Computed values

Within PET-OMat-S (machine-learned potential), AgSr2As (R-3m, rhombohedral) is found to have a lowest optical phonon at the zone centre (negative if imaginary) of 60.66 cm⁻¹, a mean lattice thermal conductivity at 300 K of 0.877 W/(m K), a lattice thermal conductivity across the c axis at 300 K of 0.961 W/(m K), a lattice thermal conductivity along the c axis at 300 K of 0.709 W/(m K) and a mean lattice thermal conductivity at 300 K with a single isotope of each element of 0.879 W/(m K).